Simulation summary

compound	space group	case	lab value	method	remark	result
zircon-type O₄SiZr	-	-1.5% biaxial strain in the (100) plane	-	rigid-ion Morse (force field)	-	energy difference ΔE with respect to the unstrained lattice 9.282 meV per atom; average in-plane stress (σ_xx + σ_yy)/2 (tensile > 0) -9.384 GPa
zinc-blende Si₀.₅Ge₀.₅	-	+0.75% biaxial strain in the (001) plane	Si0.5Ge0.5 (alloy, amorphous): optical gap 1.43 eV (film, hydrogenated a-Si,Ge:H, about 50 at.% Ge, magnetron sputtered, Tauc plot)	GGA-PBEsol	-	computed VBM–CBM gap 0.34 eV
ordered CdSe₀.₂Te₀.₈	R3m	-	-	GGA-PBEsol	-	a 4.538 Å; c lattice constant 55.49 Å; density 5.798 g cm⁻³; average nearest-neighbour interatomic distance 2.757 Å; minimum first-shell distance around Te 2.796 Å; longest Te bond length in the first coordination shell 2.817 Å
LiS₂Y	R3̄m	-	-	HSE06@PBE	-	computed VBM–CBM gap 2.88 eV
Y3In2Al2GaN8	Cm	-1.2% uniaxial strain along [100]	-	GGA-PBEsol	-	a 20.84 Å; lattice parameter b 3.226 Å; c lattice constant 5.654 Å; density 6.431 g cm⁻³; average nearest-neighbour interatomic distance 2.176 Å; minimum first-shell distance around Al 2.060 Å
O₃SiZn	Imm2	started as Imm2	-	r2SCAN meta-GGA	-	computed lowest direct band-gap energy E_dir 3.257 eV
Sn3GeO8	C2/m	-4.5% uniaxial strain along [100]	-	rigid-ion Morse (force field)	-	energy difference ΔE with respect to the unstrained lattice 14.70 meV per atom; σ (uniaxial, tension positive) -9.073 GPa
C₄CoEu	Pbam	-	-	PBE+U	-	maximum atom-resolved spin moment 6.820 μB
LuNi2Si2	I4/mmm	-3% biaxial strain in the (001) plane	-	PET-MAD-S 1.6 (machine-learned potential)	-	energy difference ΔE with respect to the unstrained lattice 16.48 meV per atom; average in-plane stress (σ_xx + σ_yy)/2 (tensile > 0) -6.374 GPa
Ag₂AlPd	P3m1	at 2.5 GPa	-	DFT-LDA	doubtful	average Fermi velocity 8.657 10⁵ m/s
CsCl-type CoSi	Pm3̄m	-	-	r2SCAN meta-GGA	-	D(E) averaged from about 0.2 eV below to about 0.2 eV above E_F 0.323 states/eV per atom; spin polarization ratio near the Fermi energy -42.22 %; maximum atom-resolved spin moment 0.978 μB
Cr₂NbO₈Ti	Cmmm	-	-	PET-OMat-S (machine-learned potential)	-	min. optical phonon freq. at Γ (imag. as negative) -150.4 cm^-1